Calculated properties

formula & symmetry & case & method & remark & result & measured \\
\hline
NbMo & Pm3̄m & - & MS2 & - & density of states within about 0.2 eV of the Fermi level 0.572 states/eV per atom; mean Fermi velocity 8.558 10⁵ m/s; shear modulus (Hill average) 86.56 GPa; Young's modulus (Hill average) 230.3 GPa; elastic constant C11 395.3 GPa; elastic constant C12 141.9 GPa & - \\
Ti₂PdZn & P4/mmm & - & PBE & - & density of states within about 0.2 eV of the Fermi level 1.045 states/eV per atom; mean Fermi velocity 2.724 10⁵ m/s & - \\
WTaGeSi₃ & Cm & - & WC & - & density of states within about 0.2 eV of the Fermi level 0.238 states/eV per atom & - \\
monoclinic indium monoselenide & - & - & r²SCAN+rVV10 & - & lowest optical phonon at the zone centre (negative if imaginary) 61.05 cm⁻¹ & - \\
WSO6 & P4mm & - & PET-OMAD-S (machine-learned potential) & - & highest zone-centre vibration of the computed cell 1276 cm⁻¹ & - \\
BaPtSi₃ & I4mm & ε_[001] = -1%, uniaxial & PBEsol & - & volume 19.1 Å³ per atom & - \\
W2Mo2S7Se & - & sheet, +0.5% biaxial strain in its plane & PBE & - & electron effective mass 0.40 electron masses & - \\
B-niobia & - & ε_[010] = +2%, uniaxial & GLLB-SC & - & electron effective mass 1.52 electron masses & unstrained Nb2O5 (phase not stated): electron mass = 3 m_e (density-of-states) \\
TiSi₂O₆ & C222 & - & optB88-vdW & - & volume 15.7 Å³ per atom & - \\
CaCdPF & P4/nmm & - & PBE & - & bulk modulus 56 GPa & - \\
BaSrOS & R3m & - & SevenNet-l3i5+D3(BJ) (machine-learned potential) & - & formation energy -2.41 eV per atom & - \\
cubic BaTiO3 & Pm-3m & -1.6% uniaxial strain along [110] & SevenNet-l3i5 (machine-learned potential) & - & lowest optical phonon at the zone centre (negative if imaginary) -247.6 cm⁻¹ & - \\
Ta2Nb3C5 & P-6m2 & - & PET-MAD-S 1.6 (machine-learned potential) & - & elastic constant C44 23.90 GPa & - \\
rock salt cesium bromide & Fm3̄m & - & LDA & - & volume 44.1 Å³ per atom & - \\
NbSi & Cmmm & - & PBEsol & - & lowest optical phonon at the zone centre (negative if imaginary) -76.34 cm⁻¹ & - \\
BeCl2 & Fm-3m & - & PBE+D3(BJ) & - & calculated smallest direct gap 2.031 eV & - \\
SnSi₅C₆ & P3m1 & under an applied pressure of 1.5 GPa & HSE06@PBE & - & calculated band gap 1.56 eV & - \\
K₂Ag₂SeTe & P4mm & - & PET-OMat-S+D3(BJ) (machine-learned potential) & without LO-TO splitting & highest zone-center phonon 148 cm⁻¹ & - \\
Hg₆SeS₂Te₃ & P31m & -1.5% (101̄0) biaxial strain & Stillinger-Weber (force field) & - & energy relative to the unstrained cell 2.936 meV/atom; mean in-plane stress, positive in tension -1.069 GPa & - \\
FeCoNi₂ & Pmm2 & ε_[001] = +0.5%, uniaxial & optB86b-vdW & - & volume 10.8 Å³ per atom & - \\
Ga₅AlN₆ & R3 & -2.4% (0001) biaxial strain, out-of-plane dimension fixed & PBEsol & - & hole mass (harmonic mean over directions) 0.541 m_e; mean in-plane stress, positive in tension -12.79 GPa & - \\
Ti₃SSe₅ & P3m1 & - & rVV10 & - & calculated band gap 0.00 eV & - \\
YSc₃Ga₃N₇ & R3m & - & PBEsol & - & density 5.795 g/cm³; mean distance to the nearest neighbour 2.197 Å; lattice constant a 3.153 Å; lattice constant c 53.00 Å; mean distance from the Ga site to its 6 nearest neighbours 2.171 Å & - \\
TaSn2S6 & P-3m1 & - & rev-vdW-DF2 & - & volume 21.7 Å³ per atom & - \\
Ag₂NiMn₃O₈ & P6₃mc & - & PBE+U & - & formation energy -1.30 eV per atom & - \\
TiCr₂Ge₆ & C222 & - & r2SCAN & - & density of states within about 0.2 eV of the Fermi level 0.429 states/eV per atom; spin polarisation near the Fermi level 6.57 %; largest spin moment on one atom 2.629 μB & - \\
ilmenite-type magnesium metastannate & - & under an applied pressure of 2.5 GPa & r2SCAN & - & volume 11.1 Å³ per atom & - \\
cubic thorium oxide & - & +2% (001) biaxial strain, out-of-plane dimension fixed & r2SCAN & - & energy relative to the unstrained cell 17.08 meV/atom; mean in-plane stress, positive in tension 8.970 GPa & - \\
Cd₅SSe₂Te₂ & R3m & ε_[0001] = +0.5%, uniaxial & PBE+D3 & doubtful: the gap is so narrow that the bands may be crossed or inverted & calculated band gap 0.11 eV & - \\
Si₂P₂O & Cmc2₁ & - & HSE06 & - & calculated smallest direct gap 2.527 eV & - \\
CaHfCo₅Ni₅ & Cmm2 & -3.6% [010] uniaxial strain, lateral dimensions fixed & LDA & doubtful & energy relative to the unstrained cell 16.71 meV/atom & - \\
Pb₂TiSnO₆ & Amm2 & +2.25% [001]/[010] shear strain & MS2 & - & calculated band gap 2.15 eV & - \\